When V(P) (q = 0) (next to 1 Al and 3 In) in ordered In0.6Al0.4P0.6Sb0.4 [Cm] (30-atom simulation cell, with respect to the elemental phases) is calculated with PBEsol, the defect formation energy is 2.64 eV.